When a Mg–C defect pair (Mg_Hf–C_O) in polar orthorhombic hafnium(IV) oxide (Pca21) (charge +1, spin 1/2, on the O site with 3 Hf at a mean 2.10 Å, about C1 symmetry, nucleus: Mg with 6 O at 1.96 to 2.34 Å and 1 C at 2.22 Å, part of the defect, 2.22 Å from the atom with the most spin) is calculated with DD-PBE0 on HSE06 geometries (remark: the electron may be partly the host's own; the sign means little, as η is near 1), the magnesium-25 quadrupole coupling constant eQV_zz/h is -8.33 MHz. When a vacancy–Ti defect pair (V_O–Ti_Mg) in magnesium monoxide (Fm-3m) (charge 0, spin 1, about C4v symmetry, nucleus: Mg with 6 O at 2.09 to 2.11 Å, 3.07 Å from the atom with the most spin, mean of 4 alike) is calculated with r²SCAN on HSE06 geometries, the magnesium-25 quadrupole coupling constant eQV_zz/h is -0.39 MHz and the Voronoi atomic spin population ρ is 0.003 electrons. We ran r²SCAN on HSE06 geometries on a P–Mg defect pair (P_Si–Mg_Si) in 4H-carborundum (4H polytype, charge 0, spin 1/2, on the quasi-cubic site of Si and the quasi-cubic site of Si, about C1 symmetry, nucleus: Mg with 4 C at 2.06 to 2.19 Å, part of the defect, 2.19 Å from the atom with the most spin) and found that its magnesium-25 quadrupole coupling constant eQV_zz/h is 15.3 MHz and its Voronoi atomic spin population ρ is 0.048 electrons.